the gas-phase ion-pair formation e⁻ + Pd(hfac)2 → Pd(hfac)⁺ + hfac⁻ + e⁻ (hfac: hexafluoroacetylacetonato) was studied in r2SCAN-D4//ωB97X-D3(BJ) (remark: not checked against measurements), where its thermochemical threshold at 0 K equals 8.27 eV.
Within HSE06 ΔSCF on r2SCAN+rVV10 geometries, a C atom (in C2H4O2; bonded to 3 H and C) of reacted acetic acid (turned into C3H7O2 (with CH3 from the slab, on Si)) on α-cristobalite SiO2(101) surface with 2.4 OSi(CH3)3 and 2.4 OH groups per nm² (coverage 0.61 × 10¹⁴ cm⁻²) (remark: not checked against measurements; one of several forms of this termination; other products may be lower) is found to have a C 1s core-electron binding energy shift (ΔCEBE) relative to C bound to 3 H and C in an isolated AcOH molecule of -1.74 eV.
Within r2SCAN ΔSCF, an O atom (neighbours Ga at 1.91 Å (which has 4 O), Zn at 1.97 Å (4 O), Zn at 2.05 Å (5 O), In at 2.63 Å (6 O); 1.75 Å from the defect) at an O vacancy (charge +2; the missing O was bonded to 1 In, 1 Ga and 1 Zn; nearest metals Ga at 1.7 Å, Zn at 2.4 Å, In at 2.9 Å, Zn at 3.1 Å and In at 3.6 Å) in InGaZnO4 quenched into the amorphous state at 270 K ps⁻¹ (remark: not checked against measurements; a learned potential made the glass; the structure isn't a minimum in HSE06; without the cell's charged background, about 0.2 eV higher per unit of positive charge) is found to have an O 1s chemical shift in binding energy, referenced to the average of all O sites in the defect-free film of 0.49 eV.
Within r2SCAN+rVV10, one NH3 molecule in methylated silica glass (SiCOH) with three Si atoms per methyl group (simulation cell Si30C10O55H30) (at the critical doorway of a single cell, a ring made of 13 Si and 13 O, centred 1.11 Å from the nearest atom in the unperturbed glass structure, closest approach (H–H) of 2.08 Å) (remark: the glass is a bond-switching model; a lower path may be missing; the top is approximate, as no saddle converged) is found to have a length of the jump through the saddle point of 2.5 angstrom, a greatest start-to-end displacement of an atom of the glass matrix in the activated hop of 1.9 angstrom, a saddle-point energy of that single hop relative to its higher-energy endpoint (lower-precision settings) of 0.01 eV and a saddle-point energy of that single hop relative to its lower-energy endpoint (lower-precision settings) of 0.55 eV.
a near-interface Si dangling bond backed by three O, SiO2 on Si(110) (4.3 Å into the amorphous SiO2 from interface 2, total charge 0, reaction: Si• + H2 → Si-H + H) was studied in RPBE (remark: one path at one site in one model; the same calculation in HSE06 missed its lab check), where its reaction energy at infinite separation of reactants and products equals 0.53 eV.
Within a mean-field microkinetic model on rev-vdW-DF2 (worse than guessing on published processes), thermal ALD of RuSi on Ru/Si-terminated CsCl-type RuSi(110) from Ru(chd)(CO)3, then SiH2I2 (doses: 10 Pa for 2 s then 100 Pa for 10 s, with 5 s purges, chd: 1,3-cyclohexadiene) (remark: this model missed its lab check; growth from the precursor alone may be false; the model has no sink for the precursor's carbon, so any that stays limits growth; some by-products' volatility is assumed; by-products leave only because the model's crowding weakens their binding; unlimited, CVD-like growth from an endless supply of gas, off the film's composition, with solid SiC favoured) is found to have a net growth per cycle (GPC) of Ru at 400 °C of 0.74 atoms/nm² and a net growth per cycle (GPC) of Si at 400 °C of 1.1 atoms/nm².
Within rev-vdW-DF2, RuO(dmpd) adsorbed on Ru(10-11) (dmpd: 2,4-dimethylpentadienyl) (remark: this method missed its lab check) is found to have an energy of formation from Ru(s), CH4(g), H2O(g) and H2(g) of 4.39 eV.
Within scalar-relativistic ωB97M-V, an isolated neutral Zr–Nb atom pair (lowest-energy electronic solution found, head-on encounter, energy as E_CM) (remark: not checked against measurements) is found to have an internuclear separation at closest approach for E = 1 eV of 1.723 angstrom, an internuclear separation at closest approach for E = 3 eV of 1.665 angstrom, an internuclear separation at closest approach for E = 10 eV of 1.539 angstrom, an internuclear separation at closest approach for E = 30 eV of 1.366 angstrom, an internuclear separation at closest approach for E = 100 eV of 1.133 angstrom and an internuclear separation at closest approach for E = 300 eV of 0.906 angstrom.
Within HISS, P on O's site in α-Al2O3 (space group R-3c) (net spin 1 μB at charge +2 and 0 μB at charge +1, in a metastable form at charge +1) (remark: one charge is never the lowest (negative U); this method missed its lab check) is found to have a (2+/+) charge transition level above the VBM of 3.37 eV and a (2+/+) charge transition level below the CBM of 6.08 eV.
Within r2SCAN+rVV10, a Pca2_1 ZrO2 (111) slab in vacuum (4 cation layers) (polarization along c, 1 F⁻ adsorbed on the positive surface and 1 O replaced by F on the negative surface per 46 Å² cell) (remark: not checked against measurements) is found to have a tensile (+) or compressive (−) surface stress along the cell's 7.17 Å axis of 4.24 N/m, a surface stress f_⊥ (perpendicular to the 7.17 Å cell edge, positive for tension) of 2.97 N/m and an abs. shear surface stress (along the 7.17 Å cell axis) of 0.17 N/m.
Within r2SCAN molecular dynamics, the recoil ejection of F from the surface of initially clean Cu(111) with 4.6 F atoms added per nm² (T = 0 K, cell area A = 0.66 nm², E_recoil = 4.279 eV, outward and ⊥ surface, outermost F bound to 3 substrate Cu atoms, single trajectory) (remark: the fragment may still share charge with the slab where its flight was stopped) is found to have a force pulling the F atom back toward the surface at 8.35 fs of 2.21 eV/Å, a force pulling the F atom back toward the surface at 18.13 fs of 2.04 eV/Å, a force pulling the F atom back toward the surface at 28.1 fs of 1.44 eV/Å and a force pulling the F atom back toward the surface at 42.79 fs of 0.59 eV/Å.
Within ωB97M-V without VV10//ωB97X-D3(BJ), gaseous SiFBrI2 (name: bromofluorodiiodosilane) is found to have a permanent electric dipole moment of 0.90 D.